According to CHGNet 0.3.0 (machine-learned potential), W2CrMoO12 (Cm, #8) (remark: doubtful: it includes the strain energy of another functional's geometry) has a ΔH_mix relative to WMoO6 (Pm) and WCrO6 (Pm) of -10.53 meV/atom.